- YSc3In2N6 (C2), C_N center (site 1 of 3), 1 of 18 replaced: PBEsol substitution energy E_sub 3.65 eV
- Ta3Pd (Pm-3n), Au_Pd center, 1 of 8 replaced: PBEsol density of states N(E) averaged over approximately EF ± 0.4 eV 1.019 states/eV per atom